- aqueous species Sr(OH)(H<sub>2</sub>O)<sub>7</sub>⁺, distorted square antiprismatic, singlet: B3LYP-D4/C-PCM with no outer waters Sr–O distance to the hydroxido ligand 2.575 Å, distance from Sr to the nearest coordinated water oxygen 2.597 Å, longest Sr–O(aqua) distance 2.753 Å